According to r2SCAN, the (010) surface of LiCdInSe3 (space group Cm) (8.4 Å film) has a calculated band gap of 2.2 eV.

At the PBEsol level, a (10-10)-oriented surface of Ti2PtAl3 (space group No. 194) (8.9 Å slab) shows a calculated band gap of 0.0 eV.

At the HSE06 level, a (110)-oriented surface of Zr3Fe2Cu (space group No. 123) (6.6 Å slab) shows a calculated band gap of 0.0 eV.

At the HSE06 level, a (100) film of HfNb2Si2 (~10 Å thick, indexed on the ordered crystal's axes, outermost Nb replaced by Ti) shows a calculated band gap of 0.0 eV.

According to optB86b-vdW, a (11-20)-oriented surface of Sc2Ir3Zn (space group No. 164) (13.3 Å slab) has a calculated band gap of 0.0 eV.

At the HSE06 level, a (110)-oriented surface of Co3Pt5 (space group No. 123) (9.5 Å slab) shows a calculated band gap of 0.0 eV.

At the GFN1-xTB (tight binding) level, AgClBr2 (space group C2/m) shows a calculated band gap of 1.4 eV.

At the HSE03 level, the (101) surface of U3Si (space group I4/mcm) (4.8 Å film) shows a calculated band gap of 0.0 eV. In experiments on bulk U3Si (I4/mcm), the band gap is 0 eV (metallic, no gap).